trigonal AsBrCd2 in P3m1
functional: DFT-PBE
density of states within about 0.4 eV of the Fermi level: 0.122 states/eV per atom

hexagonal BaCuP(11-20) surface in P63/mmc, t_film = 6.3 Å
functional: PW91
remark: doubtful: it includes the strain energy of another functional's geometry
surface energy: 0.8 J/m²

trigonal zinc germanium nitride (ZnGeN2) in P3m1, N-site C (next to 1 Ge and 3 Zn), 1 of 18 replaced
functional: DFT-PBEsol
remark: doubtful: the moment doesn't fit the electron count, so bands are partly filled on this k-mesh
net spin moment of the cell: 0.700 μB
largest spin moment on one atom: 0.092 μB

SnPbGe2Se4 in Pm
functional: r²SCAN+rVV10
remark: doubtful
mean electron mass: 0.25 electron masses

zinc-blende GaAs in F-43m, (110) surface, 4.1 Å film
functional: DFT (r2SCAN)
remark: doubtful: it includes the strain energy of another functional's geometry
surface energy: 0.6 J/m²
expt.: surface energy = 0.86 J/m² (zinc-blende, (110) face)

C40 niobium disilicide in P6222
functional: DFT-PBE
remark: doubtful: it includes the strain energy of another functional's geometry
energy of formation: -0.6 eV per atom
expt.: formation enthalpy = -32.1 kcal/mol (298 K)

monoclinic Ga5InSe6 in Cm, 2D sheet, 2-layer stack
functional: r²SCAN+D3(BJ)
cleavage energy: 0.3 J/m²

cubic magnesium oxide (MgO) in F-43m, (110)-oriented surface, t_film = 8.2 Å
functional: r²SCAN+D4
electron affinity: 2.4 eV
expt.: MgO (Fm-3m): electron affinity = 1 eV

tetragonal Lu2NbO16Si4Ta in P-4m2
functional: DFT (r2SCAN)
hole mass (harmonic mean over directions): 2.463 m_e

monoclinic CdHgMgSe4Zn in Pm
functional: DFT (r2SCAN)
volume: 27 Å³ per atom

trigonal ordered Cd0.5Zn0.5O in P3m1
functional: DFT-PBEsol
volume: 14 Å³ per atom

rhombohedral AlGaPSb(11-20) surface in R3m, t_film = 8.2 Å
functional: DFT-PBE
ionization potential: 4.9 eV

palladium (Pd), slab model of the (10-10) surface, roughly 9 Å in thickness, outermost Pd sites occupied by Ru
functional: DFT-PBE
density of states within about 0.2 eV of the Fermi level: 1.848 states/eV per atom

orthorhombic perovskite sodium magnesium fluoride(001) surface, t_film = 8.0 Å
functional: DFT (LDA)
ionization potential: 8.3 eV

rhombohedral CdPbTe2 in R3m, Cd-site Zn, 1 of 7 replaced
functional: PBE+D3(BJ)
substitution energy: -0.2 eV

rhombohedral CaGeSi(11-20) surface in R3m, t_film = 5.9 Å
functional: DFT-PBE
density of states within about 0.2 eV of the Fermi level: 0.757 states/eV per atom

orthorhombic NbSi4Ti in F222
functional: DFT-PBEsol
lattice constant a: 4.778 Å
lattice constant b: 8.246 Å
lattice constant c: 8.584 Å

tetragonal CNTa2 in P4/mmm
functional: DFT (r2SCAN)
lattice constant a: 3.131 Å
lattice constant c: 4.430 Å
density: 14.83 g/cm³
mean distance to the nearest neighbour: 2.214 Å
mean distance from Ta to its 6 nearest neighbours: 2.214 Å

trigonal ordered Sc0.5Ga0.5N(11-20) surface in P3m1, t_film = 6.8 Å
functional: DFT-PBE
surface energy: 1.3 J/m²

cubic ordered Al0.25In0.75As in P-43m, Al-site Cd, 1 of 4 replaced
functional: DFT-PBE
remark: doubtful
substitution energy: 1.1 eV

cubic PtSiSr in P213, Sr-site Ba, 1 of 8 replaced
functional: DFT-PBEsol
substitution energy: 0.2 eV

orthorhombic Al5As4InSb2 in C222
functional: SevenNet-l3i5 (machine-learned potential)
volume: 27 Å³ per atom

trigonal ordered In0.75Ga0.25N in P3m1
functional: r²SCANh
computed widest gap near the Fermi level: 0.830 eV
computed gap between filled and empty levels: 0.830 eV

tetragonal CsO6Os2 in I41/amd, O-site N, 1 of 24 replaced
functional: DFT (r2SCAN)
lattice constant a: 7.177 Å
lattice constant c: 10.15 Å
mean distance from the doped site to its 2 nearest neighbours: 1.779 Å
change in volume per atom: -0.044 %

orthorhombic Mo2NbW2(010) surface in Fmmm, t_film = 9.0 Å
functional: DFT-PBEsol
work function: 4.6 eV

rhombohedral ordered AlP0.2As0.8 in R3m
functional: rev-vdW-DF2
remark: doubtful: it includes the strain energy of another functional's geometry
energy of formation: -0.5 eV per atom

orthorhombic AuCuSn8 in C222
functional: MACE-MPA-0 (machine-learned potential)
lowest optical phonon at the zone centre (negative if imaginary): 19.41 cm⁻¹

MnP-type vanadium monosulfide(001) surface, t_film = 11.4 Å
functional: PET-OMat-S (machine-learned potential)
surface energy: 0.9 J/m²

stishovite (silica), (110)-oriented surface, t_film = 11.9 Å
functional: rVV10
electron affinity: 4.2 eV
expt.: SiO2 (phase not stated): electron affinity = 0.9 eV

antifluorite Mg2Ge in Fm-3m, neutral Ge vacancy, 24-atom cell, Mg-rich
functional: DFT-PBE
remark: doubtful: it includes the strain energy of another functional's geometry
defect formation energy: 1.4 eV

orthorhombic B4TaV in Immm
functional: PET-OMAD-S (machine-learned potential)
elastic Debye temperature: 786.9 K

trigonal copper(I) iodide (CuI) in P3m1, 2D sheet, 2-layer stack
functional: hybrid DFT (HSE06)
electron affinity: 2.5 eV
expt.: CuI (F-43m): electron affinity = 3 eV